Calculated properties

## rhombohedral BiFeO3 (space group #161), 15 GPa
PBEsol+U results
remark: doubtful
hole effective mass mh* harmonically averaged over directions: 1.362 mₑ

## monoclinic SnGeSi2O8 (space group #5), +1.6% [100] uniaxial strain, lateral dimensions fixed
DFT-r2SCAN results
hole effective mass mh* harmonically averaged over directions: 3.423 mₑ

## tetragonal Pb2HfTiO6 (lead hafnium titanium oxide) (space group #99)
LAK results
hole effective mass mh* harmonically averaged over directions: 0.594 mₑ
energy relative to the P4/mmm phase: -35.84 meV atom⁻¹

## MgZn5O6 (space group Cm), +1.6% biaxial strain in the (001) plane
DFT-PBE results
hole effective mass mh* harmonically averaged over directions: 0.566 mₑ
strain energy Es: 3.918 meV atom⁻¹
⟨σ∥⟩ (tension positive): 3.179 GPa

## Al6P2As3Sb (space group Cm), +0.8% uniaxial strain along [001]
PBE+D3(BJ) results
hole effective mass mh* harmonically averaged over directions: 0.287 mₑ

## rhombohedral NaGeI3 (space group #160)
mBJ results
hole effective mass mh* harmonically averaged over directions: 0.228 mₑ

## orthorhombic SiO2 (space group #33), sheared by +1.5% between the [100] and [010] axes
DFT-PBEsol results
remark: doubtful
hole effective mass mh* harmonically averaged over directions: 2.774 mₑ

## monoclinic CsRbGe2Cl6 (space group #6), under uniaxial strain of +1.6% in the [100] direction
DFT-r2SCAN results
remark: doubtful
hole effective mass mh* harmonically averaged over directions: 2.344 mₑ

## monoclinic HfZr2TiO8 (hafnium zirconium titanium oxide) (space group #3)
PBEsol+U results
remark: doubtful
hole effective mass mh* harmonically averaged over directions: 2.916 mₑ

## monoclinic Ga4TeSeS2 (space group #6)
PBEsol+SOC results
hole effective mass mh* harmonically averaged over directions: 0.645 mₑ

## GaNbC2 (space group P63mc), +3% biaxial strain in the (11-20) plane, other dimensions held
LAK results
hole effective mass mh* harmonically averaged over directions: 0.747 mₑ

## orthorhombic K5PS4Cl2 (space group #38)
DFT-PBEsol results
hole effective mass mh* harmonically averaged over directions: 2.614 mₑ